First-principles data

the Ba-Co-Ni-Ga compound Ba₂CoNiGa₄ (P1̄, no. 2) was studied in DFT (r2SCAN), where its electronic density of states near the Fermi level (within about 0.4 eV) equals 0.648 states/eV per atom and its enthalpy of mixing ΔH_mix from the Cmcm end members BaNiGa₂ and BaCoGa₂ equals -1.202 meV/atom.

Within hybrid DFT (HSE06), a neutral B interstitial in Nb3SiN (Cmcm) (30-atom cell) is found to have an electronic density of states near the Fermi level (within about 0.4 eV) of 0.364 states/eV per atom.

Within rev-vdW-DF2, a Ge(Ru) center in orthorhombic RuB₂ (1/8 substitution) is found to have an electronic density of states near the Fermi level (within about 0.4 eV) of 0.287 states/eV per atom.

A Cd(In) center in La-Zn-In compound LaZn₂In (Pmma, no. 51) (1/8 substitution) was studied in DFT (r2SCAN), where its electronic density of states near the Fermi level (within about 0.4 eV) equals 0.411 states/eV per atom.

Within r2SCAN+D3(BJ), a Va(V) (q = 0) center in V-Mo compound VMo (Fd3̄m, no. 227) (32-atom host supercell) is found to have an electronic density of states near the Fermi level (within about 0.4 eV) of 0.872 states/eV per atom.

Within DFT (LDA), a Pd(Ru) center in CsCl-type RuAl (1/16 substitution) is found to have an electronic density of states near the Fermi level (within about 0.4 eV) of 0.725 states/eV per atom.

Within DFT-PBEsol, a neutral Zn vacancy in Zr2AuZn (P4/mmm) (32-atom cell) is found to have an electronic density of states near the Fermi level (within about 0.4 eV) of 0.992 states/eV per atom.

the Ba-Ag-Pd-Zn compound BaAgPdZn₂ (F222, no. 22) was studied in r2SCAN+SOC, where its electronic density of states near the Fermi level (within about 0.4 eV) equals 0.427 states/eV per atom.

the Ru-Cu-Pt-Al compound Ru₂Cu₃Pt₅Al₄ (Amm2, no. 38) was studied in DFT (r2SCAN), where its electronic density of states near the Fermi level (within about 0.4 eV) equals 0.623 states/eV per atom and its enthalpy of mixing ΔH_mix from the I4mm end members RuCu₄Al₂ and RuPt₄Al₂ equals -135.0 meV/atom.

A neutral O interstitial in TaFePt14 (P4/mmm) (32-atom cell) was studied in DFT-PBEsol, where its electronic density of states near the Fermi level (within about 0.4 eV) equals 1.004 states/eV per atom, its spin polarization near E_F equals -3.73 %, its net spin magnetic moment per cell equals 8.854 μB and its highest spin magnetic moment among all atomic sites equals 3.259 μB.

the Rh-Co-Ru-Ni compound Rh₂Co₅RuNi₄ (Cm, no. 8) was studied in DFT-PBEsol (remark: doubtful: it relaxed to a cell whose proportions differ from the given one's by over 8%), where its electronic density of states near the Fermi level (within about 0.4 eV) equals 1.272 states/eV per atom, its spin polarization near E_F equals -24.89 %, its highest spin magnetic moment among all atomic sites equals 1.768 μB and its enthalpy of mixing ΔH_mix from the Amm2 end members RhCo₃Ni₂ and RhRu₃Ni₂ equals 20.79 meV/atom.

Within DFT (LDA), a Mo(Mn) center in zirconium manganese germanide ZrMnGe₂ (P4/nmm, no. 129) (1/8 substitution) is found to have an electronic density of states near the Fermi level (within about 0.4 eV) of 0.548 states/eV per atom and a spin polarization near E_F of 8.34 %.

Within DFT (r2SCAN), Sr2MnO3Cl (P4/nmm) is found to have an electronic density of states near the Fermi level (within about 0.4 eV) of 0.164 states/eV per atom, a spin polarization near E_F of 100 % and a highest spin magnetic moment among all atomic sites of 3.428 μB.

the Ir-Zn compound Ir₇Zn (Fm3̄m, no. 225) was studied in r2SCAN-L (remark: doubtful), where its electronic density of states near the Fermi level (within about 0.4 eV) equals 0.814 states/eV per atom.

Within DFT (r2SCAN), the yttrium manganese germanide YMnGe (Pnma, no. 62) is found to have an electronic density of states near the Fermi level (within about 0.4 eV) of 0.620 states/eV per atom and a highest spin magnetic moment among all atomic sites of 3.931 μB.

Within MS1, the nickel phosphide NiP₂ (Pnnm, no. 58) is found to have an electronic density of states near the Fermi level (within about 0.4 eV) of 0.184 states/eV per atom.